With r²SCAN shifted to the HSE06 gap with spin–orbit coupling, we obtain for TeZn (P-3m1) a calculated absorption edge offset above Eg of 0.91 eV, a lowest photon energy with direct absorption coefficient α_dir ≥ 10 μm⁻¹ of 3.04 eV, an α at 589 nm (direct transitions only) of 0.20 per μm and an ideal PCE at 0.5 μm absorber thickness (direct transitions only) of 10.9 %.